formula & symmetry & system & theory & calculated band gap [eV] \\
\hline
ZnCa & No. 221 & (110)-oriented surface, thickness t = 5.1 Å & HSE06 hybrid DFT & 0.00 \\